Simulation summary

ZrTi2Ni9 [R-3m]
functional: r2SCAN+SOC
DOS within ~0.4 eV of E_F: 0.309 states/eV per atom

ScAu2Al [Fm-3m]
functional: r2SCAN+rVV10
DOS within ~0.4 eV of E_F: 0.388 states/eV per atom

BaGaSnSb3 [P21/m], v(Sb)^0 (next to 3 Sn), supercell of 24 atoms
functional: MS-B86bl
DOS within ~0.4 eV of E_F: 0.292 states/eV per atom

Ta2CuAl5 [P4/mmm], v(Ta)^0 (next to 12 Al), supercell of 32 atoms
functional: PBEsol
DOS within ~0.4 eV of E_F: 0.451 states/eV per atom

Ni3InSn5 [P6/mmm], N(i)^0, supercell of 27 atoms
functional: HSE06
DOS within ~0.4 eV of E_F: 0.393 states/eV per atom

Hf2Ti2N [Cmmm]
functional: optB86b-vdW
DOS within ~0.4 eV of E_F: 0.900 states/eV per atom

LaTa4O12 [Im-3m]
functional: HISS
DOS within ~0.4 eV of E_F: 0.268 states/eV per atom

Pt5TlAs [P4/mmm], neutral As vacancy, 28-atom cell
functional: optB88-vdW
DOS within ~0.4 eV of E_F: 0.618 states/eV per atom

ScRhCu2 [P4/mmm], Ru(Rh), 1 out of 8
functional: r2SCAN
DOS within ~0.4 eV of E_F: 0.182 states/eV per atom

Hf6PtSn [Pm-3], Hf(Pt)^0, supercell of 32 atoms
functional: HSE03
DOS within ~0.4 eV of E_F: 0.918 states/eV per atom

Y2Ir4RhB4 [Fmmm]
functional: r2SCAN
remark: doubtful: the average over energy may be far from the value at the Fermi level itself, and can even change the other way
DOS within ~0.4 eV of E_F: 0.252 states/eV per atom

tetragonal spinel ZnV2O4, Li(V), 1 out of 8
functional: PBEsol
DOS within ~0.4 eV of E_F: 0.400 states/eV per atom
spin polarization near the Fermi level: 53.42 %
total spin moment m_s of the cell: 3.95 μB
largest single-site spin moment (m_max): 1.498 μB

tungsten diphosphide (WP2) [Cmc21], Sc(W), 1 out of 12
functional: r2SCAN+rVV10
DOS within ~0.4 eV of E_F: 0.210 states/eV per atom

MgTi5N6 [C2/m], W(Ti) (site 3 of 3), 1 out of 15
functional: PBEsol
DOS within ~0.4 eV of E_F: 0.309 states/eV per atom

ScTaAl4 [F-43m], Hf substituting for Sc, 1 in 4
functional: HSE06
DOS within ~0.4 eV of E_F: 0.233 states/eV per atom

L12 TiPd3 [Pm-3m]
functional: vdW-DF3-opt1
DOS within ~0.4 eV of E_F: 0.904 states/eV per atom

Sc4Sb3Te [Cmmm], In substituting for Sc (next to 5 Sb and 1 Te), 1 in 16
functional: r2SCAN
DOS within ~0.4 eV of E_F: 0.320 states/eV per atom

In3Al3P5Sb [P3m1]
functional: HSE06
DOS within ~0.4 eV of E_F: 0.040 states/eV per atom

Sc3RhPt3 [R-3], Zr(Sc), 16.7% Zr substitution
functional: OFR2
DOS within ~0.4 eV of E_F: 0.505 states/eV per atom

ScTiCu4Al2 [P4/mmm]
functional: HSE06
DOS within ~0.4 eV of E_F: 0.229 states/eV per atom

ZrHf2Se [Cmcm]
functional: PBEsol
DOS within ~0.4 eV of E_F: 0.617 states/eV per atom
Hill-averaged shear modulus G_H: 58.48 GPa
VRH-averaged elastic modulus E: 152.5 GPa
frequency of the highest optical mode at Γ in the computed cell: 214.7 cm-1
Poisson's ratio from the Hill-averaged bulk and shear moduli: 0.304
aggregate compressional wave velocity V_P: 4.317 km s⁻¹

Sr4Sb3 [I-43d]
functional: LDA
DOS within ~0.4 eV of E_F: 0.693 states/eV per atom

La4YSe5 [I4/mmm], P(Se) (next to 6 La), 1 out of 25
functional: HSE06
DOS within ~0.4 eV of E_F: 0.432 states/eV per atom

RePtFe2 [C2/m]
functional: MS-PBEl
remark: not the ground state
DOS within ~0.4 eV of E_F: 0.908 states/eV per atom
spin polarization near the Fermi level: -6.54 %
largest single-site spin moment (m_max): 1.773 μB